Simulation summary

cubic Mn5AuS8 in F-43m / HSE06 / calculated band gap 0.00 eV
triclinic GaPSe2S2 in P1 / r2SCAN+rVV10 shifted to the HSE06 gap / RI at 589 nm (34° from the c axis) 2.57 / RI at 589 nm (vibration direction 44° from a) 2.65 / RI at 589 nm (vibration direction 47° from a) 2.68
BaYAuSe2S in Cmcm / r2SCAN+rVV10 / calculated min. direct gap (incl. SOC) 1.78 eV
β-OsP4 / r2SCAN shifted to the HSE06 gap / n(589 nm) at 22° from the b axis 4.05 / RI at 589 nm (vibration direction 26° from a) 4.10 / RI at 589 nm (6° from the c axis) 4.27
rhombohedral Rb4NpPu3O8 in R-3m / HSE06 / calculated band gap 1.65 eV
hexagonal Ca3CuIn3Sn2 in P-62m / r2SCAN / Sn 5s orbital occupancy per atom 1.5 / mean energy of the filled tin 5s states measured from the Fermi level -7.39 eV / Sn 5p orbital occupancy per atom 3.5 / mean energy of the filled tin 5p states measured from the Fermi level -2.13 eV
orthorhombic Y3HfN4 in Cmmm / r2SCAN / B_0 196 GPa
monoclinic ScPtAlSi in C2/m / r2SCAN / electronic density of states at the Fermi level N(E_F) 0.27 per eV per atom
triclinic Cu3Mn(SeO3)4 in P-1 / r2SCAN+U shifted to the HSE06 gap / calculated absorption edge offset above E_g 0.19 eV / photon energy at which the direct absorption coefficient reaches 10 μm⁻¹ 3.07 eV / absorption coefficient at 589 nm from direct transitions 3.2 per μm / theoretical maximum power conversion efficiency of a 0.5 μm thick solar cell from direct absorption 15.6 %
orthorhombic HfCr6Ge6 in Amm2 / r2SCAN / 5d-projected local density of states at the Fermi level per eV per hafnium atom 0.81 / 3d-projected local density of states at the Fermi level per eV per chromium atom 0.69 / 4s-projected local density of states at the Fermi level per eV per germanium atom 0.036 / 4p-projected local density of states at the Fermi level per eV per germanium atom 0.14
triclinic Y2S6O21 in P-1 / r2SCAN / calculated lowest direct bandgap 6.11 eV
hexagonal Hf4C2BiSe in P-6m2 / r2SCAN / spectral width of the indefinite-permittivity range 0.00 eV / avg. Im ε_inter for λ from 800 to 2500 nm 30
cubic Mg2NiRh in Fm-3m / r2SCAN / real part of the dielectric function at 633 nm -8.8 / imaginary part of the dielectric function at 633 nm 16
tetragonal Tb2Pd2Sn in P4/mbm / r2SCAN / B_0 97 GPa
monoclinic ordered Ta0.5Nb1.5Se in C2/m / r2SCAN / resistivity–mean free path product along the worst axis 32.2 ×10⁻¹⁶ Ω m²
rhombohedral CsNa2Au3Sb2 in R-3m / r2SCAN+rVV10 shifted to the HSE06 gap / static refractive index n(0) 3.94 / electronic dielectric constant 15.5 / refractive index at 589 nm 4.14 / long-wavelength Δn 0.339 / optical birefringence at 589 nm 0.046 / photon energy at which the direct absorption coefficient reaches 1 μm⁻¹ 0.61 eV
cubic TiNbVAl in F-43m / r2SCAN + SOC / orbital moment per Ti atom (M ∥ a) -0.013 Bohr magnetons / orbital moment per Nb atom (M ∥ a) -0.007 Bohr magnetons / orbital moment per V atom (M ∥ a) -0.029 Bohr magnetons
tetragonal LaIr3P in I4mm / r2SCAN / reflectance trough wavelength 390 nm / reflectivity at the dip wavelength 47 %
triclinic SrCaLaSbO6 in P-1 / r2SCAN / Ca quadrupolar coupling magnitude 3.51 MHz / highest Ca NQR frequency 0.733 MHz
WMo3Fe8 in P3m1 / r2SCAN + SOC / anisotropy constant K -0.87 MJ/m³ / magnetic anisotropy energy (MAE) -0.11 meV per magnetic atom / magnetization due to electron spin 1.59 T
orthorhombic K2UO3S in Immm / r2SCAN / splitting of the top two valence bands 0.00 eV
Ba2CaPd in Pnna / r2SCAN / enthalpy of formation -0.36 eV per atom
orthorhombic Na2CdTe2 in Ibam / r2SCAN+rVV10 / NN Cd–Te separation 2.86 Å / NN Na–Te separation 3.10 Å
NaLiReF6 in P-31c / r2SCAN shifted to the HSE06 gap / real part of the refractive index at 589 nm with the electric field perpendicular to c 1.52 / refractive index along the c axis at 589 nm 1.49